{"compound": "ordered Mg0.25Cd0.75Te", "space_group": "No. 38", "method": "r²SCAN+rVV10", "rms vibrational amplitude of magnesium along a single axis at T = 298 K [Å]": 0.147, "rms vibrational amplitude of cadmium along a single axis at T = 298 K [Å]": 0.157, "rms vibrational amplitude of tellurium along a single axis at T = 298 K [Å]": 0.135}
{"compound": "WAl4", "space_group": "Cm", "method": "DFT-r2SCAN", "rms vibrational amplitude of tungsten along a single axis at T = 298 K [Å]": 0.054, "rms vibrational amplitude of aluminum along a single axis at T = 298 K [Å]": 0.083}
{"compound": "3R-WSe2", "space_group": "R3m", "method": "r²SCAN+rVV10", "rms vibrational amplitude of tungsten along a single axis at T = 298 K [Å]": 0.067, "rms vibrational amplitude of selenium along a single axis at T = 298 K [Å]": 0.075}
{"compound": "double perovskite Ca2GaTaO6", "method": "DFT-r2SCAN", "rms vibrational amplitude of calcium along a single axis at T = 298 K [Å]": 0.082, "rms vibrational amplitude of gallium along a single axis at T = 298 K [Å]": 0.059, "rms vibrational amplitude of tantalum along a single axis at T = 298 K [Å]": 0.053, "rms vibrational amplitude of oxygen along a single axis at T = 298 K [Å]": 0.077}
{"compound": "La3NbO7", "space_group": "Pnma", "method": "DFT-r2SCAN", "rms vibrational amplitude of lanthanum along a single axis at T = 298 K [Å]": 0.080, "rms vibrational amplitude of niobium along a single axis at T = 298 K [Å]": 0.069, "rms vibrational amplitude of oxygen along a single axis at T = 298 K [Å]": 0.108}
{"compound": "Ni2PtSi4", "space_group": "No. 166", "method": "DFT-r2SCAN", "rms vibrational amplitude of nickel along a single axis at T = 298 K [Å]": 0.069, "rms vibrational amplitude of platinum along a single axis at T = 298 K [Å]": 0.082, "rms vibrational amplitude of silicon along a single axis at T = 298 K [Å]": 0.077}
{"compound": "Er2(SeO3)3", "space_group": "No. 2", "method": "DFT-r2SCAN", "rms vibrational amplitude of erbium along a single axis at T = 298 K [Å]": 0.083, "rms vibrational amplitude of selenium along a single axis at T = 298 K [Å]": 0.089, "rms vibrational amplitude of oxygen along a single axis at T = 298 K [Å]": 0.116}
{"compound": "YCo2Ge2", "space_group": "No. 139", "method": "DFT-r2SCAN", "rms vibrational amplitude of yttrium along a single axis at T = 298 K [Å]": 0.077, "rms vibrational amplitude of cobalt along a single axis at T = 298 K [Å]": 0.072, "rms vibrational amplitude of germanium along a single axis at T = 298 K [Å]": 0.070}
{"compound": "filled skutterudite SrRu4Sb12", "method": "DFT-r2SCAN", "rms vibrational amplitude of strontium along a single axis at T = 298 K [Å]": 0.127, "rms vibrational amplitude of ruthenium along a single axis at T = 298 K [Å]": 0.068, "rms vibrational amplitude of antimony along a single axis at T = 298 K [Å]": 0.077}
{"compound": "Na3YBr6", "space_group": "No. 14", "method": "r²SCAN+rVV10", "rms vibrational amplitude of sodium along a single axis at T = 298 K [Å]": 0.204, "rms vibrational amplitude of yttrium along a single axis at T = 298 K [Å]": 0.131, "rms vibrational amplitude of bromine along a single axis at T = 298 K [Å]": 0.169}
{"compound": "Y3Ag4InS8", "space_group": "No. 166", "method": "r²SCAN+rVV10", "rms vibrational amplitude of silver along a single axis at T = 298 K [Å]": 0.181, "rms vibrational amplitude of yttrium along a single axis at T = 298 K [Å]": 0.113, "rms vibrational amplitude of indium along a single axis at T = 298 K [Å]": 0.110, "rms vibrational amplitude of sulfur along a single axis at T = 298 K [Å]": 0.113}
{"compound": "Ga2Se5", "space_group": "I4/m", "method": "r²SCAN+rVV10", "rms vibrational amplitude of gallium along a single axis at T = 298 K [Å]": 0.106, "rms vibrational amplitude of selenium along a single axis at T = 298 K [Å]": 0.105}